compound; case; theory; remark; result
gaseous W(CO)3(N2); name: tricarbonyl(dinitrogen)tungsten; G0W0@ωB97X-D3(BJ)//ωB97X-D3(BJ); not checked against measurements; "ionisation energy of occupied level 7, counted from the highest, degenerate levels grouped 16.4 eV; ionisation energy of occupied level 8, counted from the highest, degenerate levels grouped 17.0 eV; ionisation energy of occupied level 9, counted from the highest, degenerate levels grouped 17.9 eV; ionisation energy of occupied level 10, counted from the highest, degenerate levels grouped 18.3 eV; ionisation energy of occupied level 11, counted from the highest, degenerate levels grouped 20.4 eV; ionisation energy of occupied level 12, counted from the highest, degenerate levels grouped 33.5 eV"
gaseous IrCl; name: iridium monochloride; G0W0@ωB97X-D3(BJ)//ωB97X-D3(BJ); not checked against measurements; "ionisation energy of occupied level 7, counted from the highest, degenerate levels grouped 10.2 eV; ionisation energy of occupied level 8, counted from the highest, degenerate levels grouped 10.8 eV; ionisation energy of occupied level 9, counted from the highest, degenerate levels grouped 11.6 eV; ionisation energy of occupied level 10, counted from the highest, degenerate levels grouped 12.1 eV; ionisation energy of occupied level 11, counted from the highest, degenerate levels grouped 12.5 eV; ionisation energy of occupied level 12, counted from the highest, degenerate levels grouped 12.7 eV"
gaseous CrCp(OH); name: (cyclopentadienyl)(hydroxo)chromium; G0W0@ωB97X-D3(BJ)//ωB97X-D3(BJ); not checked against measurements; "ionisation energy of occupied level 7, counted from the highest, degenerate levels grouped 10.9 eV; ionisation energy of occupied level 8, counted from the highest, degenerate levels grouped 11.6 eV; ionisation energy of occupied level 9, counted from the highest, degenerate levels grouped 13.3 eV; ionisation energy of occupied level 10, counted from the highest, degenerate levels grouped 13.6 eV; ionisation energy of occupied level 11, counted from the highest, degenerate levels grouped 14.0 eV; ionisation energy of occupied level 12, counted from the highest, degenerate levels grouped 15.5 eV"
gaseous Ge(SiH3)2; name: bis(silyl)germanium; G0W0@ωB97X-D3(BJ)//ωB97X-D3(BJ); -; ionisation energy of occupied level 7, counted from the highest, degenerate levels grouped 18.7 eV
gaseous BBr3(thf); name: tribromo(tetrahydrofuran)boron; G0W0@ωB97X-D3(BJ)//ωB97X-D3(BJ); -; "ionisation energy of occupied level 7, counted from the highest, degenerate levels grouped 13.1 eV; ionisation energy of occupied level 8, counted from the highest, degenerate levels grouped 13.5 eV; ionisation energy of occupied level 9, counted from the highest, degenerate levels grouped 13.8 eV; ionisation energy of occupied level 10, counted from the highest, degenerate levels grouped 14.1 eV; ionisation energy of occupied level 11, counted from the highest, degenerate levels grouped 14.4 eV; ionisation energy of occupied level 12, counted from the highest, degenerate levels grouped 15.6 eV"
gaseous Mg(thd); name: (2,2,6,6-tetramethyl-3,5-heptanedionato)magnesium; G0W0@ωB97X-D3(BJ)//ωB97X-D3(BJ); not checked against measurements; "ionisation energy of occupied level 7, counted from the highest, degenerate levels grouped 12.7 eV; ionisation energy of occupied level 8, counted from the highest, degenerate levels grouped 13.2 eV; ionisation energy of occupied level 9, counted from the highest, degenerate levels grouped 13.3 eV; ionisation energy of occupied level 10, counted from the highest, degenerate levels grouped 13.7 eV; ionisation energy of occupied level 11, counted from the highest, degenerate levels grouped 14.1 eV; ionisation energy of occupied level 12, counted from the highest, degenerate levels grouped 14.4 eV"
gaseous Rh(CO)(PH3); name: carbonyl(phosphine)rhodium; G0W0@ωB97X-D3(BJ)//ωB97X-D3(BJ); not checked against measurements; "ionisation energy of occupied level 7, counted from the highest, degenerate levels grouped 9.3 eV; ionisation energy of occupied level 8, counted from the highest, degenerate levels grouped 11.7 eV; ionisation energy of occupied level 9, counted from the highest, degenerate levels grouped 14.6 eV; ionisation energy of occupied level 10, counted from the highest, degenerate levels grouped 15.4 eV; ionisation energy of occupied level 11, counted from the highest, degenerate levels grouped 15.6 eV; ionisation energy of occupied level 12, counted from the highest, degenerate levels grouped 18.6 eV"
gaseous La(vinyl)3; name: trivinyllanthanum; G0W0@ωB97X-D3(BJ)//ωB97X-D3(BJ); not checked against measurements; "ionisation energy of occupied level 7, counted from the highest, degenerate levels grouped 15.1 eV; ionisation energy of occupied level 8, counted from the highest, degenerate levels grouped 15.4 eV; ionisation energy of occupied level 9, counted from the highest, degenerate levels grouped 18.4 eV; ionisation energy of occupied level 10, counted from the highest, degenerate levels grouped 23.0 eV; ionisation energy of occupied level 11, counted from the highest, degenerate levels grouped 23.6 eV; ionisation energy of occupied level 12, counted from the highest, degenerate levels grouped 25.4 eV"
gaseous ZrF4(AsH3); name: (arsine)tetrafluorozirconium; G0W0@ωB97X-D3(BJ)//ωB97X-D3(BJ); not checked against measurements; "ionisation energy of occupied level 7, counted from the highest, degenerate levels grouped 22.0 eV; ionisation energy of occupied level 8, counted from the highest, degenerate levels grouped 35.0 eV; ionisation energy of occupied level 9, counted from the highest, degenerate levels grouped 35.9 eV; ionisation energy of occupied level 10, counted from the highest, degenerate levels grouped 40.0 eV"
gaseous PH2(OEt); name: ethoxyphosphine; G0W0@ωB97X-D3(BJ)//ωB97X-D3(BJ); -; "ionisation energy of occupied level 7, counted from the highest, degenerate levels grouped 14.8 eV; ionisation energy of occupied level 8, counted from the highest, degenerate levels grouped 16.6 eV; ionisation energy of occupied level 9, counted from the highest, degenerate levels grouped 16.8 eV"
gaseous Ta(iPr)Cl4; name: tetrachloro(isopropyl)tantalum; G0W0@ωB97X-D3(BJ)//ωB97X-D3(BJ); not checked against measurements; "ionisation energy of occupied level 7, counted from the highest, degenerate levels grouped 13.0 eV; ionisation energy of occupied level 8, counted from the highest, degenerate levels grouped 13.1 eV; ionisation energy of occupied level 9, counted from the highest, degenerate levels grouped 13.5 eV; ionisation energy of occupied level 10, counted from the highest, degenerate levels grouped 13.7 eV; ionisation energy of occupied level 11, counted from the highest, degenerate levels grouped 14.1 eV; ionisation energy of occupied level 12, counted from the highest, degenerate levels grouped 14.5 eV"
gaseous CrO2H(OiPr); name: hydrido(isopropoxo)dioxochromium; G0W0@ωB97X-D3(BJ)//ωB97X-D3(BJ); not checked against measurements; "ionisation energy of occupied level 7, counted from the highest, degenerate levels grouped 13.5 eV; ionisation energy of occupied level 8, counted from the highest, degenerate levels grouped 13.6 eV; ionisation energy of occupied level 9, counted from the highest, degenerate levels grouped 14.2 eV; ionisation energy of occupied level 10, counted from the highest, degenerate levels grouped 14.3 eV; ionisation energy of occupied level 11, counted from the highest, degenerate levels grouped 14.5 eV; ionisation energy of occupied level 12, counted from the highest, degenerate levels grouped 14.9 eV"